Simulation summary

| formula | system | theory | remark | log10 of the net rate per site in s⁻¹ at 150 °C, for this reaction in the absence of competing ones | log10 of the net rate per site in s⁻¹ at 250 °C, for this reaction in the absence of competing ones | log10 of the net rate per site in s⁻¹ at 350 °C, for this reaction in the absence of competing ones |
|---|---|---|---|---|---|---|
| amorphous HfO2 with 6.7 F per nm² | reaction [C6H6N]H* + Ru(EtCp)2 → [C6H6N]Ru(EtCp)* + EtCpH (Ru(EtCp)2 = bis(ethylcyclopentadienyl)ruthenium) at a full inhibitor layer of aniline (bound by aniline → aniline*; 3.3 per nm²), less one molecule per cell,, 1.19 nm² cell, gas at 10 Pa | transition-state theory on rev-vdW-DF2//r2SCAN+rVV10 | not checked against measurements; an unconfirmed saddle; one patch of a glass that a learned potential made; other bonds change too; the slab has a lower form; with estimated vibrations | -25.7 | -21.0 | -17.8 |